{"compound": "inward diffusion of C at the Ti(0001) surface", "system": "1.9 C atoms/nm², from its most stable site up to 2.15 Å deep to that 2.15 to 4.3 Å deep", "method": "BEEF-vdW + harmonic transition-state theory on rescaled rev-vdW-DF2 geometries and vibrations", "remark": "the same calculation in rev-vdW-DF2 missed its lab check; magnetic, but relaxed without spin; a whole plane shifted sideways, so it may depend on the slab's size", "base-10 logarithm of the rate constant in s⁻¹ at 200 °C": -0.6, "base-10 logarithm of the rate constant in s⁻¹ at 300 °C": 1.8, "base-10 logarithm of the rate constant in s⁻¹ at 400 °C": 3.5}
{"compound": "wurtzite AlN", "space_group": "P63mc", "system": "Sb on N's site, charge -1, spin 1/2, about Cs symmetry, nucleus: Al with 4 N at 1.86 to 1.90 Å, 4.92 Å from the atom with the most spin, mean of 2 alike", "method": "HSE06 hybrid DFT", "remark": "the sign means little, as η is near 1", "e²qQ/h of ²⁷Al [MHz]": -2.41, "asymmetry parameter η": 0.99}